## B at the coincidence interface of Ir(111) with TiN(001), one solute atom per 1.02 nm², matched at 16:11 surface cells, rotated by 4.3°, TiN strained by 3.6% and 0.3%
DFT (PBEsol) results
remark: the same calculation in r2SCAN missed its lab check; an idealized interface, with no sites tried inside the TiN
change in ideal work of separation per segregant atom, Rice-Wang thermodynamic model, segregant on the Ir fracture surface (negative if embrittling): 1.37 eV